Computed values

Task: estimate the HSE06 result for a sulfur substitutional on oxygen (SO) in baddeleyite-type HfO2 (on the O site with 3 Hf neighbours at a mean 2.08 Å, net spin 0 μB at charge +6 and 1 μB at charge +5, in a metastable form at charge +6) (remark: it has rearranged away from the named sites; the same atoms are lower as another defect; one charge is never the lowest (negative U); an unsure charge correction; one vibration describes it poorly; such values missed their lab check).
Answer: Huang–Rhys factor in charge state +6, starting from the geometry of charge state +5 56, effective vibrational quantum ħΩ at charge +6 along the generalized coordinate Q between charge states +6 and +5 36 meV, Huang–Rhys factor in charge state +5, starting from the geometry of charge state +6 70 and effective vibrational quantum ħΩ at charge +5 along the generalized coordinate Q between charge states +6 and +5 36 meV

Task: estimate the DD-r2SCAN result for an interstitial carbon atom (C_i) in quartz (SiO2) (P3221) (net spin 0 μB at charge 0 and 1 μB at charge -1) (remark: one vibration describes it poorly; such values missed their lab check).
Answer: Huang–Rhys factor in charge state 0, starting from the geometry of charge state -1 90, effective vibrational quantum ħΩ at charge 0 along the generalized coordinate Q between charge states 0 and -1 24 meV, Huang–Rhys factor in charge state -1, starting from the geometry of charge state 0 41, effective vibrational quantum ħΩ at charge -1 along the generalized coordinate Q between charge states 0 and -1 36 meV, spectral width of the emission at T = 0 K (e⁻ capture, initial q = 0) 0.54 eV and free-to-bound emission linewidth at 0 K (hole capture in charge state -1) 0.63 eV